First-principles data

rhombohedral ZnB2ZrO6 in #148; GGA-PBE; direction-averaged hole mass m_h (harmonic mean): 1.311 m_0
rhombohedral potassium metaniobate, (0001) biaxial strain, ε = +1.6%; GGA-PBE (remark: doubtful); direction-averaged hole mass m_h (harmonic mean): 1.760 m_0
cubic Na3Bi (trisodium bismuthide) in #225, at p = 2 GPa; r²SCAN; direction-averaged hole mass m_h (harmonic mean): 0.138 m_0
ordered Hf0.5Zr0.5Se2, nanosheet, +1% in-plane biaxial strain; GGA-PBEsol; direction-averaged hole mass m_h (harmonic mean): 0.168 m_0; strain energy E_s: 1.994 meV atom⁻¹; mean in-plane 2D stress (positive = tensile): 0.814 N/m
monoclinic ordered In0.25Al0.75N in #8, uniaxially strained by +1% along [001], zero transverse strain; PBE+D3(BJ) (remark: doubtful); direction-averaged hole mass m_h (harmonic mean): 0.784 m_0
triclinic SnGeS3Se in #1, +3% biaxial (001) strain at constant perpendicular cell length; rSCAN (remark: doubtful); direction-averaged hole mass m_h (harmonic mean): 1.269 m_0
monoclinic GeSiS2Se2 in #5, uniaxial strain ε = -0.5% along [001]; DFT-LDA (remark: doubtful); direction-averaged hole mass m_h (harmonic mean): 1.020 m_0
Ga5PAs4 in R3m, +1% biaxial strain in the (0001) plane; GGA-PBEsol; direction-averaged hole mass m_h (harmonic mean): 0.092 m_0; strain energy E_s: 2.057 meV atom⁻¹; average of the two in-plane principal stresses (tension taken as positive): 1.603 GPa
orthorhombic Hf2TiO6 in #71; GGA-PBE (remark: doubtful); direction-averaged hole mass m_h (harmonic mean): 0.676 m_0
monoclinic MgHgCl2Br2 in #8; DFT-LDA (remark: doubtful); direction-averaged hole mass m_h (harmonic mean): 0.999 m_0
monoclinic In2ScAlN4 in #8, uniaxial strain ε = +2% along [100]; WC (remark: doubtful); direction-averaged hole mass m_h (harmonic mean): 1.605 m_0
ordered SnSe0.5Te0.5, nanosheet; DFT-LDA; direction-averaged hole mass m_h (harmonic mean): 0.096 m_0
Sn3SiO8 in Pmmm, -2% biaxial strain in the (010) plane; AM05; direction-averaged hole mass m_h (harmonic mean): 1.740 m_0
WMoS4 in R3m, +1.5% biaxial strain in the (0001) plane; r²SCAN; direction-averaged hole mass m_h (harmonic mean): 0.573 m_0
rhombohedral BiAlO3 in #160, +3% biaxial (0001) strain at constant perpendicular cell length; r²SCAN; direction-averaged hole mass m_h (harmonic mean): 1.399 m_0; strain energy E_s: 22.29 meV atom⁻¹; average of the two in-plane principal stresses (tension taken as positive): 10.41 GPa
trigonal Cu2InAlO4 in #164; GGA-PBEsol (remark: doubtful); direction-averaged hole mass m_h (harmonic mean): 3.175 m_0
monoclinic Pb3Zr2TiO9 in #6; optB86b-vdW; direction-averaged hole mass m_h (harmonic mean): 0.573 m_0
Ga2Al2Sb3As in Fmm2; GGA-PBEsol (remark: doubtful: the gap is so narrow that the bands may be inverted); direction-averaged hole mass m_h (harmonic mean): 0.102 m_0
rhombohedral Mg2SnGeO6 in #146; vdW-DF-C09; direction-averaged hole mass m_h (harmonic mean): 1.886 m_0
orthorhombic ordered Hf0.5Zr0.5O2 in #59; GGA-PBEsol (remark: doubtful); direction-averaged hole mass m_h (harmonic mean): 1.716 m_0
orthorhombic Al3PAs2 in #44; GGA-PBE; direction-averaged hole mass m_h (harmonic mean): 0.269 m_0; Voigt–Reuss–Hill shear modulus: 42.14 GPa; isotropic Young's modulus in the Voigt–Reuss–Hill (VRH) scheme: 105.8 GPa; Poisson's ratio (Voigt–Reuss–Hill average): 0.256; empirical-model Hv: 6.363 GPa
monoclinic LaY5Al2O12 in #8, under +2.25% shear between [001] and [010]; GGA-PBEsol (remark: doubtful); direction-averaged hole mass m_h (harmonic mean): 1.953 m_0
orthorhombic TlBiI4 in #65; GGA-PBE; direction-averaged hole mass m_h (harmonic mean): 0.414 m_0
tetragonal Ba2ScGaO4F2 in #139, (110) biaxial strain, ε = +0.5%; DFT-LDA (remark: doubtful); direction-averaged hole mass m_h (harmonic mean): 1.095 m_0